{"compound": "As1 In4 P3", "space_group": "P-43m", "system": "bismuth incorporated on the phosphorus sublattice, chemically ordered alloy", "method": "hybrid DFT (HSE06)", "closest bismuth–indium distance, charge state 0 [Å]": 2.78, "Bi off-site displacement, q = 0 [Å]": 0.01}